According to r2SCAN+rVV10, a 4-atom Ta cluster on bare CoSi2(111), ending in a Si-Co-Si trilayer (lowest heaped or upright form) has a shortest Ta-Ta distance within the cluster of 2.65 Å, a shortest distance to a surface Si atom of 2.53 Å, a net Bader charge on the cluster of 2.62 e, a net Hirshfeld spin moment on the cluster of 2.2 μB and an adhesion energy against the free cluster frozen in this shape (positive if bound) of 16.72 eV.